Computed values

crystal, system, functional, remark, log₁₀ of the surface reaction rate constant k (s⁻¹) from the adsorbed state at 25 °C, log₁₀ of the surface reaction rate constant k (s⁻¹) from the adsorbed state at 250 °C, log₁₀ of the surface reaction rate constant k (s⁻¹) from the adsorbed state at 600 °C
α-cristobalite SiO2(101) surface with 4.9 single silanols/nm², "etch step (*O)3SiF + HF(g) + H2O(g) → (*O)2SiF2 + *OH + H2O(g) (HF breaking the Si-O back bond, with H2O as the proton's relay; biaxially strained by +2%), A_cell = 1.70 nm²", transition-state theory on HSE06-D3(BJ)//r2SCAN+rVV10, r2SCAN+rVV10 missed its lab check on barriers; a higher saddle may lie on the way; a lower path may exist, -10.8, -1.4, 3.5